First-principles data

Te2Se (space group P2/c, #13), (012)-oriented surface
functional: r²SCAN
surface energy σ: 0.1 J/m²

Cs3AsTe3 (space group P21/c, #14), (100)-oriented surface
functional: r²SCAN+rVV10
surface energy σ: 0.2 J/m²

hexagonal diamond Si (space group P63/mmc, #194), (10-12)-oriented surface
functional: r²SCAN
surface energy σ: 1.7 J/m²
measured: Si (Fd-3m): surface energy = 1.23 J/m² ({111} implied)

InGa2AlSb4 (space group P-42m, #111), (101)-oriented surface
functional: r²SCAN+rVV10
surface energy σ: 0.7 J/m²

RuIr4Te6Se4 (space group C2/m), (401) surface
functional: r²SCAN+rVV10
surface energy σ: 0.8 J/m²

Mg4InGa3Sb4Se4 (space group Pm, #6), (111)-oriented surface
functional: r²SCAN+rVV10
surface energy σ: 0.6 J/m²

NaIn5Te8 (space group I-4m2, #119), (001)-oriented surface
functional: r²SCAN+rVV10
surface energy σ: 0.3 J/m²

Tl3FeS4 (space group C2, #5), (11-1)-oriented surface
functional: r²SCAN
surface energy σ: 0.3 J/m²

HfW2N4 (space group Pmc21), (110) surface
functional: r²SCAN
surface energy σ: 2.5 J/m²

Co4Al2O9 (space group P-3c1), (01-13) surface, no spin
functional: r²SCAN
remark: may be polar
surface energy σ: 2.2 J/m²

Sr4Ga10Sn13 (space group I-43m, #217), (310)-oriented surface
functional: PBEsol
surface energy σ: 0.6 J/m²

ZnPtTeO6 (space group P42nm, #102), (210)-oriented surface
functional: r²SCAN
remark: may be polar
surface energy σ: 1.5 J/m²

BiAsSe3 (space group Pnma, #62), (101)-oriented surface
functional: r²SCAN+rVV10
remark: perhaps lowered by a distortion
surface energy σ: 0.2 J/m²

MnRh2O4 (space group Fd-3m), (311) surface
functional: r²SCAN
surface energy σ: 1.6 J/m²

PbBiTeI3 (space group P-4m2, #115), (112)-oriented surface
functional: r²SCAN+rVV10
surface energy σ: 0.3 J/m²

PdSnS4 (space group R-3m), (10-11) surface
functional: r²SCAN+rVV10
surface energy σ: 0.8 J/m²

Zr3CdO (space group Cmcm, #63), (130)-oriented surface
functional: r²SCAN
surface energy σ: 1.6 J/m²

Pb3Te2Se (space group P-3m1), (01-12) surface
functional: r²SCAN+rVV10
surface energy σ: 0.3 J/m²

Tb5O4F7 (space group Aem2, #39), (010)-oriented surface, same facet, different termination
functional: r²SCAN
remark: may be polar
surface energy σ: 3.3 J/m²

YMnCu4 (space group F-43m, #216), (211)-oriented surface
functional: r²SCAN
surface energy σ: 1.6 J/m²

DyPaNi2B8 (space group Pmc21, #26), (121)-oriented surface, NSP calculation
functional: r²SCAN
surface energy σ: 2.0 J/m²

Sn3WO6 (space group P-1, #2), (01-1)-oriented surface
functional: r²SCAN
surface energy σ: 0.2 J/m²

WMo6 (space group R-3m, #166), (01-18)-oriented surface
functional: r²SCAN+D4
surface energy σ: 3.7 J/m²

SrCoSiH (space group P4/nmm), (103) surface, no spin
functional: r²SCAN
surface energy σ: 1.2 J/m²

Cs2RbAsTe3 (space group C2/c), (001) surface
functional: r²SCAN+rVV10
remark: perhaps lowered by a distortion
surface energy σ: 0.3 J/m²

Ta3B2 (space group P4/mbm, #127), (101)-oriented surface
functional: r²SCAN
surface energy σ: 3.7 J/m²

LaAcBe2O5 (space group Cc), (010) surface
functional: r²SCAN
surface energy σ: 1.7 J/m²

Sc4SiSe3 (space group I4/mmm), (001) surface
functional: PBEsol
surface energy σ: 0.7 J/m²

K2Na2Sn2Sb2IBr (space group R3m, #160), (11-20)-oriented surface
functional: r²SCAN+rVV10
surface energy σ: 0.5 J/m²

Ga7AlSb4As4 (space group Pm, #6), (001)-oriented surface
functional: r²SCAN+rVV10
surface energy σ: 0.7 J/m²

ErNi6Si4 (space group P-6m2, #187), (0001)-oriented surface, NSP calculation
functional: r²SCAN
surface energy σ: 2.0 J/m²

β-FeSi2, (201)-oriented surface, NSP calculation
functional: r²SCAN
surface energy σ: 2.3 J/m²